Simulation summary

Calculations on Hg2GeSiAs4 (Aem2) with PET-OMAD-S (machine-learned potential) yield a formation energy from the elements of 0.1 eV/atom.
Calculations on ordered Cu5Al0.5In0.5 (P-62m) with SCAN+rVV10 yield a DOS within ~0.4 eV of E_F of 0.265 states/eV per atom.
Calculations on Ga2Al2CoFe2 (Fmmm) (-4.5% biaxial strain parallel to (001)) with r2SCAN yield a maximum first-shell Fe–neighbour separation r_max of 2.451 Å and a lattice strain perpendicular to the (001) planes of 2.589 %.
Calculations on RuSrAs (P4/nmm) with optB88-vdW+U yield a DOS within ~0.2 eV of E_F of 0.689 states/eV per atom.
With HSE03, we obtain for Sn2Te (P6_3/mmc) a mean atomic volume of 30 A^3/atom.
Calculations on Fe2P-type Pd2Ge with r2SCAN yield a unit cell dimension a of 6.685 Å, a unit cell dimension c of 3.505 Å, a volumetric mass density of 10.48 g/cm³, a mean nearest-neighbour (NN) spacing of 2.532 Å and a shortest interatomic distance involving Pd of 2.480 Å. As measured, it has a = 6.712, c = 3.408 Å (Fe2P type) and a density of 10.69 g/cm³ (Fe2P type, X-ray density).
With PBEsol, we obtain for Sr2HFBr2 (P-4m2) (remark: without LO-TO splitting) a highest-frequency Γ mode without LO–TO splitting of 862 cm-1.
With MACE-MPA-0 (machine-learned potential), we obtain for AuRbS2 (Cmcm) (remark: doubtful: it relaxed to a cell whose proportions differ from the given one's by over 8%; without LO-TO splitting) a highest-frequency Γ mode without LO–TO splitting of 307 cm-1.
Calculations on Ni4Pd3Pt (Cm) (ISPIN = 1) with PBEsol yield a unit cell dimension a of 11.05 Å, a unit-cell parameter b of 2.667 Å, a unit cell dimension c of 8.696 Å, a volumetric mass density of 12.29 g/cm³ and a mean nearest-neighbour (NN) spacing of 2.520 Å.
With PBEsol, we obtain for Al4IrNiLu2 (Amm2) (+3% biaxial strain parallel to (010)) a DOS within ~0.2 eV of E_F of 0.516 states/eV per atom, a strain energy per atom of 13.06 meV per atom and a direction-averaged in-plane stress σ_ip (positive for tension) of 3.668 GPa.
With HSE06, we obtain for PdPtCaGe2 (I-4m2) (remark: without LO-TO splitting) a highest-frequency Γ mode without LO–TO splitting of 230 cm-1.
With MACE-MPA-0 (machine-learned potential), we obtain for CaPdZnGa2 (I-4m2) (at 2.5 GPa) a mean atomic volume of 19 A^3/atom.